DFT results

U2Pd2In (P4/mbm), (100) surface, 3.7 Å film; DFT (PBEsol); specific surface energy: 1.58 J/m2
CaSn2Br6 (No. 12), ultrathin sheet, 1-layer; rVV10; effective mass of electrons: 0.44 m₀
KNa2P (Pmmn), (100) surface, 19.6 Å film; DFT (PBEsol); EA: 3.05 eV
HgGa4P4Se (R3m), (11-20) surface, 7.8 Å film; TM (remark: doubtful: it includes the strain energy of another functional's geometry); specific surface energy: 0.65 J/m2
manganese aluminum (No. 221), beryllium on the aluminum site (Be_{Al}), 1/16 substitution; r2SCAN+rVV10; density of electronic states g(E) within roughly 0.4 eV on either side of the Fermi level: 0.513 states/eV per atom; spin polarization P close to the Fermi level: -35.01 %; total spin moment per cell: 51.91 μB; largest single-site spin moment (m_max): 3.373 μB
TiCoSi (P-62m); HISS; density of electronic states g(E) within roughly 0.4 eV on either side of the Fermi level: 0.290 states/eV per atom
MoPt2Cu (No. 123), (110) facet, 5.8-Å-thick slab; DFT (PBEsol); specific surface energy: 2.65 J/m2
BaMg6Zn4 (P-6m2), neutral Zn vacancy (8-fold site), 33-atom cell, from the pure elements; HSE06 hybrid DFT (remark: doubtful: it includes the strain energy of another functional's geometry); defect formation energy: 1.07 eV
Fe5Co3Pt2 (No. 123); r2SCAN meta-GGA; C13: 169.9 GPa; C33: 292.8 GPa; C44: 126.7 GPa; largest single-site spin moment (m_max): 3.363 μB; polycrystalline Poisson's ratio ν (Hill average): 0.291; longitudinal acoustic velocity (polycrystalline average): 5.495 km s⁻¹
Hf3Cu4Si2 (No. 189); r2SCAN meta-GGA; lattice parameter a: 6.266 Å; c lattice constant: 3.956 Å
Co2TeO3Cl2, selenium on the oxygen site (Se_{O}) (site 2 of 2) in a sheet, 1/12 substitution; HISS; computed max. energy gap near E_F: 3.335 eV; computed E_LUMO − E_HOMO: 3.335 eV; total spin moment per cell: 24 μB; largest single-site spin moment (m_max): 2.677 μB
UAu2 (No. 191), (10-10) facet, 4.1-Å-thick slab; PET-OMat-S (machine-learned potential) (remark: not the ground state); specific surface energy: 1.25 J/m2
YGa6Al (P4/mmm), neutral Al vacancy, 64-atom cell, from the pure elements; PET-OMAD-S (machine-learned potential); defect formation energy: 0.13 eV
Mg2Sc2Ag3 (No. 166), (10-11) facet, 8.1-Å-thick slab; DFT (PBEsol); work function φ: 3.62 eV
Hf3ZrTaS6Se4 (No. 8); HLE17; density of electronic states g(E) within roughly 0.4 eV on either side of the Fermi level: 0.294 states/eV per atom
CaLaS2, slab cut parallel to the (110) plane, approximately 12 Å thick, {100} in cubic notation; HSEsol; density of electronic states g(E) within roughly 0.2 eV on either side of the Fermi level: 0.265 states/eV per atom